Calculations on Ru4Si3 [Pnma] with r2SCAN meta-GGA yield a V/N of 13 A^3/atom.

With r2SCAN meta-GGA, we obtain for Ti2Mo3Al5 [C2/m] a V/N of 15 A^3/atom.

Calculations on InTi2N3 [P-3m1] with r2SCAN meta-GGA yield a V/N of 11 A^3/atom.

Calculations on Cr2Si [P31m] with r2SCAN meta-GGA yield a V/N of 13 A^3/atom.

With r2SCAN+rVV10, we obtain for Ga2TiS5 [Pmma] (spin-unpolarized) a V/N of 22 A^3/atom.

With r2SCAN+U+rVV10, we obtain for Ga2SnVO4 [C2/m] a V/N of 15 A^3/atom.

With r2SCAN meta-GGA, we obtain for Co3Ni3Cu [Pmma] a V/N of 11 A^3/atom.

Calculations on Zn2O(CN2) [Pmn2_1] with r2SCAN+rVV10 yield a V/N of 12 A^3/atom.

With r2SCAN meta-GGA, we obtain for SrP2Se6 [P-1] a V/N of 28 A^3/atom.

With r2SCAN+rVV10, we obtain for BiRuF7 [Pnnm] (spin-unpolarized) a V/N of 13 A^3/atom.

Calculations on LuNiO2 [P6_3/mcm] with r2SCAN+U yield a V/N of 14 A^3/atom.

Calculations on Mn3RuSi [P212121] with r2SCAN meta-GGA yield a V/N of 14 A^3/atom.

Calculations on La2VO5 [P21/m] with r2SCAN+U yield a V/N of 15 A^3/atom.

Calculations on Cr2Ge [P-3m1] with r2SCAN meta-GGA yield a V/N of 15 A^3/atom.

With r2SCANh, we obtain for Zn2HfGeW2O12 [Pnc2] a V/N of 11 A^3/atom.

Calculations on Ru2P2S [Pnma] with r2SCAN+rVV10 yield a V/N of 15 A^3/atom.

Calculations on AgCu2AsO4 [I4/mcm] with r2SCAN+rVV10 yield a V/N of 14 A^3/atom.

With r2SCAN meta-GGA, we obtain for SrCuMn2O5 [Pnma] a V/N of 12 A^3/atom.

With r2SCAN meta-GGA, we obtain for Zn2Al2O5 [P2_1] a V/N of 10 A^3/atom.

Calculations on NbIrTe4 [Pmn2_1] (spin-unpolarized) with r2SCAN+rVV10 yield a V/N of 27 A^3/atom.

With r2SCAN meta-GGA, we obtain for ZrMo2O6 [P21/c] a V/N of 11 A^3/atom.

Calculations on LiIrP2 [P6_3/mmc] with HSEsol yield a V/N of 13 A^3/atom.

With r2SCAN meta-GGA, we obtain for MnFe5B3 [I4/mcm] a V/N of 9 A^3/atom.

Calculations on NiSe4 [P1] with r2SCAN+rVV10 yield a V/N of 22 A^3/atom.

With r2SCAN meta-GGA, we obtain for YGeRuO6 [P312] a V/N of 12 A^3/atom.

With r2SCAN meta-GGA, we obtain for La3RuPb [Cmcm] a V/N of 32 A^3/atom.

Calculations on LiHfPtAl [P6_3mc] with r2SCAN meta-GGA yield a V/N of 17 A^3/atom.

With r2SCAN+rVV10, we obtain for C6Te2F12 [P2_1/c] a V/N of 14 A^3/atom.

With r2SCAN meta-GGA, we obtain for Mo2Mn4Al3C3 [Cmcm] a V/N of 12 A^3/atom.

Calculations on Ta9B16N25 [P3] with r2SCAN meta-GGA yield a V/N of 8 A^3/atom.

With r2SCAN+rVV10, we obtain for Fe2Au5As3 [Pmn2_1] a V/N of 16 A^3/atom.

Calculations on Ti6V6N11 [C2/m] with r2SCAN meta-GGA yield a V/N of 9 A^3/atom.